Computed values

According to DFT (PBEsol), ordered Mg0.25Zn0.75O (Cm, monoclinic) has a smallest first-neighbour distance of magnesium of 1.960 Å and a largest Mg–ligand distance in the first coordination shell of 1.977 Å.

According to DFT-LDA, Zn2MgO3 (Cm, monoclinic) has a smallest first-neighbour distance of magnesium of 1.940 Å and a largest Mg–ligand distance in the first coordination shell of 1.955 Å.

According to r2SCAN meta-GGA, Al2Mg3N4 (C2/c, monoclinic) has a smallest first-neighbour distance of magnesium of 2.140 Å and a largest Mg–ligand distance in the first coordination shell of 2.701 Å.

At the DFT (PBEsol) level, SnMg2GeN4 (Pc, monoclinic) shows a smallest first-neighbour distance of magnesium of 2.054 Å and a largest Mg–ligand distance in the first coordination shell of 2.118 Å.

According to r2SCAN meta-GGA, ordered Mg0.4Zn0.6O (Cm, monoclinic) has a smallest first-neighbour distance of magnesium of 1.957 Å and a largest Mg–ligand distance in the first coordination shell of 1.967 Å.

According to DFT (PBEsol), In2Mg5 (C2/m, monoclinic) has a smallest first-neighbour distance of magnesium of 2.927 Å and a largest Mg–ligand distance in the first coordination shell of 3.760 Å.

According to r2SCAN meta-GGA, Zn2MgTe3 (Cm, monoclinic) has a smallest first-neighbour distance of magnesium of 2.748 Å and a largest Mg–ligand distance in the first coordination shell of 2.792 Å.

According to DFT (PBEsol), MgCd2ZnO4 (Cm) has a smallest first-neighbour distance of magnesium of 1.948 Å and a largest Mg–ligand distance in the first coordination shell of 2.042 Å.

At the r2SCAN meta-GGA level, MgCdW2O8 (P2) shows a smallest first-neighbour distance of magnesium of 2.098 Å.

At the DFT (PBE) level, Zn5MgS6 (Cm, monoclinic) shows a smallest first-neighbour distance of magnesium of 2.421 Å and a largest Mg–ligand distance in the first coordination shell of 2.452 Å.

According to DFT (PBE), clinopyroxene MgGeO3 (C2/c) has a smallest first-neighbour distance of magnesium of 2.040 Å and a largest Mg–ligand distance in the first coordination shell of 2.239 Å.

At the r2SCAN meta-GGA level, ZnCd3MgTe5 (Cm, monoclinic) shows a smallest first-neighbour distance of magnesium of 2.783 Å and a largest Mg–ligand distance in the first coordination shell of 2.804 Å.